## NH-precovered Ir(111) (5.8 NH per nm²) with adsorbed IrH(CO)4, 1.03 nm² surface supercell
rev-vdW-DF2 results
remark: the layer rearranges into a higher form than its reference, and a lower one may exist; an adsorbed state may be short-lived
shortest Ir(adsorbate)–Ir(surface) bond length: 2.67 Å
shortest C–Ir bond length between adsorbate and surface: 1.86 Å
shortest H–Ir bond length between adsorbate and surface: 1.69 Å
longest intra-adsorbate Ir-C bond length: 2.46 Å
longest intra-adsorbate C-O bond length: 1.20 Å
d_Ir–H of the adsorbed species: 1.89 Å